r²SCAN gives Li₃CuZr₂S₆ (C2/m, #12) a mean Bader basin volume (Li) of 3.7 Å³, a mean Bader basin volume (Cu) of 12.4 Å³, a mean Bader basin volume (Zr) of 12.2 Å³ and a mean Bader basin volume (S) of 27.4 Å³.